gas-phase reaction Pt(MeCp)(CH3)3 → Pt(MeCp)(CH3)2 + CH3; a collision-limit estimate on ωB97M-V//PBE0-D3(BJ) with Lindemann falloff (remark: not checked against measurements); upper bound on the rate constant as log10(k/s⁻¹), 300 °C, 100 Pa N₂: -0.8
gas-phase reaction PtF2 → PtF + F; a collision-limit estimate on ωB97M(2)//PBE0-D3(BJ) with Lindemann falloff (remark: not checked against measurements; spin-orbit coupling is treated only roughly); upper bound on the rate constant as log10(k/s⁻¹), 300 °C, 100 Pa N₂: -27.2
the gas-phase reaction SiCl2 → SiCl + Cl; a collision-limit estimate on PBE0-D3(BJ) with Lindemann falloff (remark: not checked against measurements); upper bound on the rate constant as log10(k/s⁻¹), 300 °C, 100 Pa N₂: -29.0
gas-phase reaction Pt(CH3)3Cp → Pt(CH3)3 + Cp; a collision-limit estimate on ωB97M-V//PBE0-D3(BJ) with Lindemann falloff (remark: not checked against measurements); upper bound on the rate constant as log10(k/s⁻¹), 300 °C, 100 Pa N₂: -7.5
gas-phase reaction Al(N(CH3)2)2(MeCp) → Al(N(CH3)2)(CH3N)(MeCp) + CH3; a collision-limit estimate on r2SCAN-D4//PBE0-D3(BJ) with Lindemann falloff (remark: not checked against measurements); upper bound on the rate constant as log10(k/s⁻¹), 300 °C, 100 Pa N₂: -8.5
gas-phase reaction CHCCHCHCHO → CHCHCCH + HCO; a collision-limit estimate on ωB97M(2)//PBE0-D3(BJ) with Lindemann falloff (remark: not checked against measurements); upper bound on the rate constant as log10(k/s⁻¹), 300 °C, 100 Pa N₂: -18.4
gas-phase reaction Zn(C2H5)Br → ZnBr + C2H5; a collision-limit estimate on ωB97M-V//PBE0-D3(BJ) with Lindemann falloff (remark: not checked against measurements); upper bound on the rate constant as log10(k/s⁻¹), 300 °C, 100 Pa N₂: -7.9
the gas-phase reaction SiCl2(CH3)2 → SiCl2CH3 + CH3; a collision-limit estimate on ωB97M(2)//PBE0-D3(BJ) with Lindemann falloff (remark: not checked against measurements); upper bound on the rate constant as log10(k/s⁻¹), 300 °C, 100 Pa N₂: -17.4
gas-phase reaction RuO4 → RuO3 + O; a collision-limit estimate on CCSD(T)//PBE0-D3(BJ) with Lindemann falloff (remark: not checked against measurements; the products need a change of spin); upper bound on the rate constant as log10(k/s⁻¹), 300 °C, 100 Pa N₂: -18.3
gas-phase reaction N(CH3)3 → N(CH3)2 + CH3; a collision-limit estimate on CCSD(T)//PBE0-D3(BJ) with Lindemann falloff (remark: not checked against measurements); upper bound on the rate constant as log10(k/s⁻¹), 300 °C, 100 Pa N₂: -10.0
the gas-phase reaction Al(CH3)2F → Al(CH3)2 + F; a collision-limit estimate on ωB97M(2)//PBE0-D3(BJ) with Lindemann falloff (remark: not checked against measurements); upper bound on the rate constant as log10(k/s⁻¹), 300 °C, 100 Pa N₂: -44.2
gas-phase reaction Si2H6 → SiH4 + SiH2; transition-state theory on r2SCAN-D4//ωB97M-V with Lindemann falloff (remark: the same calculation in ωB97M-V missed its lab check on main-group rates; the saddle lies below the separated products); upper bound on the rate constant as log10(k/s⁻¹), 300 °C, 100 Pa N₂: -6.1
the gas-phase reaction Mo(PhMe)2 → Mo(cyclo[C(CH2)CHCHCHCHCH])(PhMe) + H; a collision-limit estimate on PBE0-D3(BJ) with Lindemann falloff (remark: not checked against measurements); upper bound on the rate constant as log10(k/s⁻¹), 300 °C, 100 Pa N₂: -14.6
gas-phase reaction Ir(CH2CHCHCH2)Cp → IrCp + CH2CHCHCH2; a collision-limit estimate on ωB97M(2)//PBE0-D3(BJ) with Lindemann falloff (remark: not checked against measurements; the products need a change of spin); upper bound on the rate constant as log10(k/s⁻¹), 300 °C, 100 Pa N₂: -24.0
gas-phase reaction CH3NCHC(CH2)OH → CH2NCHC(CH2)OH + H; a collision-limit estimate on ωB97M-V//PBE0-D3(BJ) with Lindemann falloff (remark: not checked against measurements); upper bound on the rate constant as log10(k/s⁻¹), 300 °C, 100 Pa N₂: -15.3
gas-phase reaction cymene → cyclo[C(C(CH3)2)CHCHC(CH3)CHCH] + H, cymene: p-cymene; a collision-limit estimate on r2SCAN-D4//PBE0-D3(BJ) with Lindemann falloff (remark: not checked against measurements); upper bound on the rate constant as log10(k/s⁻¹), 300 °C, 100 Pa N₂: -13.3
the gas-phase reaction Ni(EtCp)2 → Ni(cyclo[C(CH2)CHCHCHCH])(EtCp) + CH3; a collision-limit estimate on ωB97M(2)//PBE0-D3(BJ) with Lindemann falloff (remark: not checked against measurements); upper bound on the rate constant as log10(k/s⁻¹), 300 °C, 100 Pa N₂: -6.0
the gas-phase reaction AlHCl2 → AlCl2 + H; a collision-limit estimate on r2SCAN-D4//PBE0-D3(BJ) with Lindemann falloff (remark: not checked against measurements); upper bound on the rate constant as log10(k/s⁻¹), 300 °C, 100 Pa N₂: -17.6
the gas-phase reaction SiCl3N(C(CH3)(NCH(CH3)2))(CH(CH3)2) → SiCl3N(C(CH3)(NCH(CH3)2))(CHCH3) + CH3; a collision-limit estimate on ωB97M-V//PBE0-D3(BJ) with Lindemann falloff (remark: not checked against measurements); upper bound on the rate constant as log10(k/s⁻¹), 300 °C, 100 Pa N₂: -9.6
gas-phase reaction CH3C(CH2)CH3 → CH3CCH2 + CH3; a collision-limit estimate on ωB97M(2)//PBE0-D3(BJ) with Lindemann falloff (remark: not checked against measurements); upper bound on the rate constant as log10(k/s⁻¹), 300 °C, 100 Pa N₂: -19.1
gas-phase reaction CH3C(CH2)OH → CH2C(CH2)OH + H; a collision-limit estimate on ωB97M(2)//PBE0-D3(BJ) with Lindemann falloff (remark: not checked against measurements); upper bound on the rate constant as log10(k/s⁻¹), 300 °C, 100 Pa N₂: -17.9
gas-phase reaction Al(CH2CHCH2)(N(CH3)2)2 → Al(CH2CHCH2)(N(CH3)2) + N(CH3)2; a collision-limit estimate on CCSD(T)//PBE0-D3(BJ) with Lindemann falloff (remark: not checked against measurements); upper bound on the rate constant as log10(k/s⁻¹), 300 °C, 100 Pa N₂: -16.5
the gas-phase reaction SiCl3OH → SiCl3O + H; a collision-limit estimate on CCSD(T)//PBE0-D3(BJ) with Lindemann falloff (remark: not checked against measurements); upper bound on the rate constant as log10(k/s⁻¹), 300 °C, 100 Pa N₂: -30.5
the gas-phase reaction Al(CH3CH(CH2)CH3)2(iPr-amd) → Al(CH3CH(CH2)CH3)2 + iPr-amd, iPr-amd: N,N'-diisopropylacetamidinate; a collision-limit estimate on ωB97M-V//PBE0-D3(BJ) with Lindemann falloff (remark: not checked against measurements); upper bound on the rate constant as log10(k/s⁻¹), 300 °C, 100 Pa N₂: -26.3
the gas-phase reaction BH2N(C(CH3)(NCH3))(CH3) → BH2N(C(CH3)(N))(CH3) + CH3; a collision-limit estimate on PBE0-D3(BJ) with Lindemann falloff (remark: not checked against measurements); upper bound on the rate constant as log10(k/s⁻¹), 300 °C, 100 Pa N₂: -11.6
the gas-phase reaction CH3CHCO → CH3CH + CO; a collision-limit estimate on ωB97M(2)//PBE0-D3(BJ) with Lindemann falloff (remark: not checked against measurements; the products need a change of spin); upper bound on the rate constant as log10(k/s⁻¹), 300 °C, 100 Pa N₂: -10.9
gas-phase reaction Al(C2H5)2(EtCp) → Al(C2H5)2 + EtCp; a collision-limit estimate on r2SCAN-D4//PBE0-D3(BJ) with Lindemann falloff (remark: not checked against measurements); upper bound on the rate constant as log10(k/s⁻¹), 300 °C, 100 Pa N₂: -7.6
gas-phase reaction Sc(Me-amd)Cp2 → ScCp2 + Me-amd, Me-amd: N,N'-dimethylacetamidinate; a collision-limit estimate on ωB97M(2)//PBE0-D3(BJ) with Lindemann falloff (remark: not checked against measurements); upper bound on the rate constant as log10(k/s⁻¹), 300 °C, 100 Pa N₂: -20.9
gas-phase reaction Al(CH2CHCH2)I2 → AlI2 + CH2CHCH2; a collision-limit estimate on r2SCAN-D4//PBE0-D3(BJ) with Lindemann falloff (remark: not checked against measurements); upper bound on the rate constant as log10(k/s⁻¹), 300 °C, 100 Pa N₂: -2.7
gas-phase reaction SiBrCl3 → SiCl3 + Br; a collision-limit estimate on PBE0-D3(BJ) with Lindemann falloff (remark: not checked against measurements); upper bound on the rate constant as log10(k/s⁻¹), 300 °C, 100 Pa N₂: -17.6
gas-phase reaction IrH(CO)4 → Ir(CO)4 + H; a collision-limit estimate on ωB97M-V//PBE0-D3(BJ) with Lindemann falloff (remark: not checked against measurements); upper bound on the rate constant as log10(k/s⁻¹), 300 °C, 100 Pa N₂: -12.0
gas-phase reaction SiH3N(C(CH3)(NCH(CH3)2))(CH(CH3)2) → HiPr-amd + SiH2, HiPr-amd: N,N'-diisopropylacetamidine; transition-state theory on CCSD(T)//PBE0-D3(BJ) with Lindemann falloff (remark: the same calculation in ωB97M-V missed its lab check on main-group rates; the saddle lies below the separated products); upper bound on the rate constant as log10(k/s⁻¹), 300 °C, 100 Pa N₂: -5.3